[GFN1-xTB (tight binding)] Ga5P4As [R3m, No. 160], [0001]–[1-100] shear strain: +4.5%: strain energy = 4.586 meV per atom, shear stress = 1.411 GPa
[MACE-MPA-0 (machine-learned potential)] monoclinic Sc2O3, +4.5% [001] uniaxial strain: strain energy = 17.57 meV per atom, axial stress under uniaxial loading (tensile positive) = 9.995 GPa
[r2SCAN meta-GGA] tetragonal LiH2N, (110) plane strained biaxially by -3%: strain energy = 3.019 meV per atom, avg. in-plane stress (+ = tension) = -2.138 GPa
[PET-OMat-S (machine-learned potential)] Be4La2YScO10 [P1, No. 1], -1% [001] uniaxial strain: strain energy = 0.454 meV per atom, axial stress under uniaxial loading (tensile positive) = -1.229 GPa
[Stillinger-Weber (force field)] Hg5SSe4 [R3m, No. 160], -2% [0001] uniaxial strain: strain energy = 2.153 meV per atom, axial stress under uniaxial loading (tensile positive) = -1.238 GPa
[GFN1-xTB (tight binding)] InGa3N3Sb [Pmm2, No. 25], -0.8% [100] uniaxial strain: strain energy = 0.197 meV per atom, axial stress under uniaxial loading (tensile positive) = -0.715 GPa
[EAM (force field)] CoFe [Amm2], -1.5% uniaxial strain along [001]: strain energy = 1.406 meV per atom, axial stress under uniaxial loading (tensile positive) = -2.586 GPa
[rev-vdW-DF2] orthorhombic GeS [Pnma], +2% uniaxial strain along [001]: strain energy = 0.460 meV per atom, axial stress under uniaxial loading (tensile positive) = 0.436 GPa